Calculations on ordered CuAsTe$_{0.5}$Se$_{0.5}$ (Pmn2$_1$, no. 31) with r²SCAN yield a density of 5.82 g/cm³, an energy above competing phases of 9 meV/atom, a cohesive energy of 3.16 eV/atom and a states at Fermi level of 0.14 per eV per atom.